gas-phase ion-pair formation e⁻ + La(iPrCp) → La⁺ + iPrCp⁻ + e⁻ by ωB97M-V//ωB97X-D3(BJ) (remark: not checked against measurements; a ground state's spin is unsure; spin-contaminated; an atom's spin-orbit lowering may be too small) => thermodynamic threshold energy at 0 K 7.81 eV
gas-phase EI fragmentation pathway Al(CF₃)Cl₂ + e⁻ → Al(CF₃)Cl + Cl⁺ + 2e⁻ by PBE0-D3(BJ)//ωB97X-D3(BJ) (remark: not checked against measurements) => thermodynamic threshold energy at 0 K 17.83 eV